tetragonal YAg₂Si₂ [#139], neutral Si_Ag center, 25-atom supercell, referenced to the pure elements by optB88-vdW (remark: doubtful: it includes the strain energy of another functional's geometry) => defect formation energy 1.31 eV
HfPd₂Cu, slab cut parallel to the (100) plane, thickness ≈ 8 Å, indexed as {110} in the underlying tetragonal cell by vdW-DF-cx => work function 4.44 eV
tetragonal LaRu₂GeP [#107] by GGA-PBEsol => density of states within about 0.2 eV of the Fermi level 0.450 states/eV per atom, shear modulus (Hill average) 85.71 GPa, Young's modulus (Hill average) 213.4 GPa, elastic constant C11 278.2 GPa, elastic constant C12 118.0 GPa, elastic constant C13 86.11 GPa
(001) tetragonal TiV surface [#129], 6.4 Å thin film by TM (remark: doubtful: the cell isn't fully relaxed) => density of states within about 0.2 eV of the Fermi level 1.216 states/eV per atom
C₃NH₅Br, free-standing 2D crystal by r2SCAN+D3(BJ)-ATM => ionization potential 7.08 eV
orthorhombic Cs₂IrOCl₅ [#63] by RS-DDH => theoretical widest gap near the Fermi level 3.694 eV, theoretical gap between filled and empty levels 3.694 eV, largest spin moment on one atom 0.861 μB
(010) monoclinic Ba₂Zn₂Al surface [#12], 9.9 Å thin film by GGA-PBEsol => surface energy 0.60 J/m²
trigonal InAl₃N₂P₂ [#156] by r²SCAN => lowest optical phonon at the zone centre (negative if imaginary) 55.62 cm⁻¹
orthorhombic SnGe₂SiO₈ [#65] by r²SCAN => lattice constant a 6.218 Å, lattice constant b 6.336 Å, lattice constant c 5.847 Å
(112̄0) hexagonal Sc₂ZrO surface [#194], 7.9 Å thin film by HSE => theoretical band gap 0.00 eV
trigonal Hf₂TiS₄Se₂ [#164] by HSE06+D3(BJ) => theoretical widest gap near the Fermi level 0.616 eV, theoretical gap between filled and empty levels 0.616 eV
Fe2Ni3Cu [P4/mmm], (110) surface, 3.5 Å film by PET-OMat-S (machine-learned potential) => surface energy 2.28 J/m²